{"formula": "TaMnIrRh", "sg": "#47", "xc": "PBEsol", "DOS near EF (about ±0.4 eV) [states/eV per atom]": 0.784, "spin polarization near EF [%]": -25.78, "highest Γ-point phonon frequency of the simulation cell [1/cm]": 245.6, "largest on-site spin moment [μB]": 2.200, "E_mix (ref. TaMnIr2 and TaMnRh2, both P4/mmm) [meV/atom]": -2.954}
{"formula": "Cu3AgIn2", "sg": "#1", "xc": "r2SCAN", "DOS near EF (about ±0.4 eV) [states/eV per atom]": 0.207, "highest Γ-point phonon frequency of the simulation cell [1/cm]": 284.1}
{"formula": "Pd3MgIn2", "sg": "#164", "xc": "OFR2", "DOS near EF (about ±0.4 eV) [states/eV per atom]": 0.357, "E_mix (ref. PdIn and PdMg, both Pm-3m) [meV/atom]": -45.99}
{"formula": "YRh2B2C", "sg": "Fmmm", "xc": "OFR2", "DOS near EF (about ±0.4 eV) [states/eV per atom]": 0.366}
{"formula": "IrGaO4", "sg": "#65", "xc": "PBEsol", "DOS near EF (about ±0.4 eV) [states/eV per atom]": 0.529}
{"formula": "In4Al3N6As", "sg": "#160", "xc": "r2SCAN", "DOS near EF (about ±0.4 eV) [states/eV per atom]": 0.044}
{"formula": "Mg2RhIn3", "sg": "R-3m", "xc": "LDA", "DOS near EF (about ±0.4 eV) [states/eV per atom]": 0.393}
{"formula": "TiTa3", "sg": "#12", "xc": "r2SCAN", "DOS near EF (about ±0.4 eV) [states/eV per atom]": 1.465, "highest Γ-point phonon frequency of the simulation cell [1/cm]": 225.7}
{"formula": "BaLa2Pt3Sn3", "sg": "R32", "xc": "rev-vdW-DF2", "DOS near EF (about ±0.4 eV) [states/eV per atom]": 0.614}
{"formula": "GeSi9C2", "sg": "Pmm2", "case": "+0.8% uniaxial strain along [100]", "xc": "PBEsol", "DOS near EF (about ±0.4 eV) [states/eV per atom]": 0.072, "total energy per atom referenced to zero strain [meV/atom]": 0.460, "axial stress under uniaxial loading (tensile positive) [GPa]": 1.086}
{"formula": "BaSrLa2Zn4Si4", "sg": "#12", "xc": "r2SCAN", "DOS near EF (about ±0.4 eV) [states/eV per atom]": 0.398, "highest Γ-point phonon frequency of the simulation cell [1/cm]": 315.1, "E_mix (ref. BaLaZn2Si2 and SrLaZn2Si2, both P-3m1) [meV/atom]": 4.727}
{"formula": "AuZnAl4", "sg": "I41/amd", "xc": "HSE06", "DOS near EF (about ±0.4 eV) [states/eV per atom]": 0.198}